Within PBEsol, the (112̄0) surface of Cd₂Gd [P6/mmm, no. 191] (7.4 Å film) is found to have a net magnetic moment of 2.50 μB per atom.
Within HISS, the (001) surface of LiPoO₂Br [P2₁/m, no. 11] (21.5 Å film) (remark: doubtful: it includes the strain energy of another functional's geometry) is found to have a surface energy of 0.89 J/m².
PbMn₂Sc₂Si [Imma, no. 74] was studied in MACE-MPA-0 (machine-learned potential), where its bulk modulus equals 77 GPa.
A neutral Cu-site vacancy in InCuNi₂ [I4̄m2, no. 119] (32-atom cell) was studied in r2SCAN, where its mean outward shift of the defect site's first shell of neighbours equals -0.004 Å and its largest shift of a host atom equals 0.231 Å.
Ga₂InRhSc₄ [R3̄m, no. 166] was studied in PET-OMat-S (machine-learned potential), where its formation energy equals -0.63 eV per atom.
Within HSE06, W substituting for Ge in chalcopyrite CdGeAs2 [I-42d] (1 in 8) (remark: doubtful: it includes the strain energy of another functional's geometry) is found to have a substitution energy of 2.23 eV.
Au substituting for Ag (next to 10 Ag and 2 Ni) in Ag₈Ni [I4/mmm, no. 139] (1 in 24) was studied in r2SCAN, where its lattice constant a equals 8.611 Å, its lattice constant c equals 4.006 Å, its mean distance from the doped site to its 12 nearest neighbours equals 2.854 Å and its change in volume per atom equals 0.058 %.
Within MS-PBEl, Cu₄PbCa₃As₄F₄ [I4mm, no. 107] (remark: doubtful: it includes the strain energy of another functional's geometry) is found to have a formation energy of -1.48 eV per atom.